Computed values

At the ωB97X-D3(BJ) (ωB97X-V for some structures) level, an intermediate in the gas-phase formation of Mo(CH3)Br3 and Al(CH3)2Br from MoBr4 and Al(CH3)3 via ligand exchange (triplet electronic state, with both the bonds the reaction breaks and those it forms) shows a ΔS with respect to the free reactants at 298 K and 1 bar of -183.0 J/(mol K).
According to ωB97X-D3(BJ), the reactant complex of the gas-phase ligand exchange Nb(CH3O)5 + AlCl3 → Nb(CH3O)4Cl + Al(CH3O)Cl2 (singlet) has a ΔS with respect to the free reactants at 298 K and 1 bar of -184.9 J/(mol K) and a Hirshfeld charge of the first reactant fragment of 0.38 e.